With PET-OMat-S (machine-learned potential), we obtain for tetragonal Tl2HgSiSe4 [I-42m, tetragonal] (+3% equibiaxial strain in (100), other strain components zero) an energy difference ΔE with respect to the unstrained lattice of 9.192 meV/atom and an average in-plane stress (σxx + σyy)/2 (tensile > 0) of 1.584 GPa.
With rigid-ion Morse (force field), we obtain for cubic ordered Mg0.75Zn0.25O [Pm-3m, cubic] (-3% [111] uniaxial strain) an energy difference ΔE with respect to the unstrained lattice of 7.103 meV/atom and a uniaxial stress (tension positive) of -7.896 GPa.
With r²SCAN+D3(BJ)-ATM, we obtain for ZnS [P63mc] (+0.5% uniaxial strain along [1-100]) an energy difference ΔE with respect to the unstrained lattice of 0.149 meV/atom and a uniaxial stress (tension positive) of 0.506 GPa.
With LDA, we obtain for tetragonal NaH2N [P-421m, tetragonal] (-1.5% equibiaxial strain in (001), other strain components zero) an energy difference ΔE with respect to the unstrained lattice of 1.439 meV/atom and an average in-plane stress (σxx + σyy)/2 (tensile > 0) of -1.423 GPa.
With CHGNet 0.3.0 (machine-learned potential), we obtain for orthorhombic potassium lithium copper bromide (KLiCu2Br4) [I222, orthorhombic] (+0.5% [010] uniaxial strain) an energy difference ΔE with respect to the unstrained lattice of 0.024 meV/atom and a uniaxial stress (tension positive) of 0.056 GPa.
With CHGNet 0.3.0 (machine-learned potential), we obtain for orthorhombic Ti3Co intermetallic [Immm, orthorhombic] ([100]–[001] shear strain: +4.5%) an energy difference ΔE with respect to the unstrained lattice of 3.219 meV/atom and a shear stress of 1.644 GPa.
With LDA, we obtain for orthorhombic HgZnSTe [I212121, orthorhombic] (uniaxial ε_[001] = +1.5%, ε⊥ = 0) an energy difference ΔE with respect to the unstrained lattice of 1.415 meV/atom and a uniaxial stress (tension positive) of 1.167 GPa.
Calculations on trigonal strontium zinc cadmium fluoride (SrZnCdF6) [P312, trigonal] (+1% biaxial strain parallel to (0001)) with r2SCAN yield an energy difference ΔE with respect to the unstrained lattice of 0.766 meV/atom and an average in-plane stress (σxx + σyy)/2 (tensile > 0) of 0.801 GPa.
Calculations on beta-GaN (+2% biaxial strain parallel to (110)) with Stillinger-Weber (force field) yield an energy difference ΔE with respect to the unstrained lattice of 11.07 meV/atom and an average in-plane stress (σxx + σyy)/2 (tensile > 0) of 7.615 GPa.
With LDA, we obtain for orthorhombic Pb2MgSSe2 [Imm2, orthorhombic] (-0.75% [100] uniaxial strain) an energy difference ΔE with respect to the unstrained lattice of 0.327 meV/atom and a uniaxial stress (tension positive) of -0.565 GPa.
Calculations on Ge [P43212] (+3% biaxial strain in the (001) plane, other dimensions held) with GFN1-xTB (tight binding) yield an energy difference ΔE with respect to the unstrained lattice of 19.34 meV/atom and an average in-plane stress (σxx + σyy)/2 (tensile > 0) of 4.238 GPa.
Calculations on monoclinic Si [C2/m, monoclinic] (uniaxial ε_[100] = +2%, ε⊥ = 0) with spline MEAM (force field) yield an energy difference ΔE with respect to the unstrained lattice of 3.842 meV/atom and a uniaxial stress (tension positive) of 3.074 GPa.
With PBEsol, we obtain for monoclinic SnPbGe4S2Te4 [Cm, monoclinic] (+3% biaxial strain parallel to (001)) an energy difference ΔE with respect to the unstrained lattice of 8.805 meV/atom and an average in-plane stress (σxx + σyy)/2 (tensile > 0) of 1.733 GPa.
With r2SCAN, we obtain for wolframite-type ScNbO4 [P2/c] (-2% uniaxial strain along [001]) an energy difference ΔE with respect to the unstrained lattice of 3.175 meV/atom and a uniaxial stress (tension positive) of -4.342 GPa.
With r2SCAN, we obtain for monoclinic GeSi2C3 [Cm, monoclinic] (-1% biaxial strain parallel to (001)) an energy difference ΔE with respect to the unstrained lattice of 3.453 meV/atom and an average in-plane stress (σxx + σyy)/2 (tensile > 0) of -4.842 GPa.
With r2SCAN, we obtain for rhombohedral Cs3PS3 [R3m, rhombohedral] (-1.5% [1-100] uniaxial strain) an energy difference ΔE with respect to the unstrained lattice of 0.380 meV/atom and a uniaxial stress (tension positive) of -0.239 GPa.
Calculations on trigonal MgCO3 [P321, trigonal] (-1% [0001] uniaxial strain) with PET-MAD-S 1.6 (machine-learned potential) yield an energy difference ΔE with respect to the unstrained lattice of 0.446 meV/atom and a uniaxial stress (tension positive) of -1.522 GPa.
With rVV10, we obtain for alpha-SnSe [Pnma] (+2.25% shear strain between [010] and [100]) an energy difference ΔE with respect to the unstrained lattice of 0.363 meV/atom and a shear stress of 0.179 GPa.
With PBEsol, we obtain for orthorhombic AlBP2 [Pmn21, orthorhombic] (+0.75% [100] uniaxial strain) an energy difference ΔE with respect to the unstrained lattice of 0.525 meV/atom and a uniaxial stress (tension positive) of 1.484 GPa.
With r2SCAN, we obtain for trigonal scandium indium nitride (ScIn2N3) [P-3m1, trigonal] (-0.75% biaxial strain parallel to (0001)) an energy difference ΔE with respect to the unstrained lattice of 2.129 meV/atom and an average in-plane stress (σxx + σyy)/2 (tensile > 0) of -3.391 GPa.
With r²SCAN+D3(BJ), we obtain for monoclinic InSbS4 [P2/m, monoclinic] (-0.5% [010] uniaxial strain) an energy difference ΔE with respect to the unstrained lattice of 0.210 meV/atom and a uniaxial stress (tension positive) of -0.589 GPa.
Calculations on tetragonal zinc indium tin nitride (ZnIn2SnN4) [I-4, tetragonal] ([100]–[001] shear strain: +6.75%) with r2SCAN yield an energy difference ΔE with respect to the unstrained lattice of 19.09 meV/atom and a shear stress of 6.247 GPa.
With r2SCAN, we obtain for rhombohedral lithium tantalum oxide (Li7TaO6) [R3, rhombohedral] (+1.2% biaxial strain parallel to (0001)) an energy difference ΔE with respect to the unstrained lattice of 1.510 meV/atom and an average in-plane stress (σxx + σyy)/2 (tensile > 0) of 2.162 GPa.
With LDA, we obtain for monoclinic strontium calcium lead telluride (Sr2CaPbTe4) [P2/m, monoclinic] (+1% [001] uniaxial strain) an energy difference ΔE with respect to the unstrained lattice of 0.497 meV/atom and a uniaxial stress (tension positive) of 0.480 GPa.
With PBEsol, we obtain for In3Ga2AsSb4 [R3m] (-2.25% uniaxial strain along [0001], other dimensions held) an energy difference ΔE with respect to the unstrained lattice of 4.584 meV/atom and a uniaxial stress (tension positive) of -2.138 GPa.
Calculations on trigonal ordered Sc0.5Al0.5N [P3m1, trigonal] (-2.4% equibiaxial strain in (0001), other strain components zero) with MS0 yield an energy difference ΔE with respect to the unstrained lattice of 19.08 meV/atom and an average in-plane stress (σxx + σyy)/2 (tensile > 0) of -9.958 GPa.
With PBEsol, we obtain for monoclinic Sr2Ga2Al2TeS7 [Cm, monoclinic] (+2.4% [100] uniaxial strain) an energy difference ΔE with respect to the unstrained lattice of 1.959 meV/atom and a uniaxial stress (tension positive) of 1.071 GPa.
Calculations on AgAlSe2 [P3m1] (-1.5% biaxial strain in the (0001) plane) with OFR2 yield an energy difference ΔE with respect to the unstrained lattice of 4.121 meV/atom and an average in-plane stress (σxx + σyy)/2 (tensile > 0) of -2.046 GPa.
Calculations on monoclinic SnSi2Ge3 [Cm, monoclinic] (+2% equibiaxial strain in (001), other strain components zero) with rVV10 yield an energy difference ΔE with respect to the unstrained lattice of 8.469 meV/atom and an average in-plane stress (σxx + σyy)/2 (tensile > 0) of 2.564 GPa.
Calculations on monoclinic RbAsS2 [Cc, monoclinic] (+1% biaxial strain parallel to (010)) with PBEsol yield an energy difference ΔE with respect to the unstrained lattice of 0.689 meV/atom and an average in-plane stress (σxx + σyy)/2 (tensile > 0) of 0.343 GPa.
With PET-OMat-S (machine-learned potential), we obtain for Cu2CdTiS4 [I-42m] (-1.5% uniaxial strain along [100], other dimensions held) an energy difference ΔE with respect to the unstrained lattice of 1.286 meV/atom and a uniaxial stress (tension positive) of -1.366 GPa.
Calculations on monoclinic strontium tantalum niobium oxide (Sr2TaNbO7) [Cm, monoclinic] (-4.5% biaxial strain parallel to (001)) with PBEsol yield an energy difference ΔE with respect to the unstrained lattice of 23.06 meV/atom and an average in-plane stress (σxx + σyy)/2 (tensile > 0) of -4.774 GPa.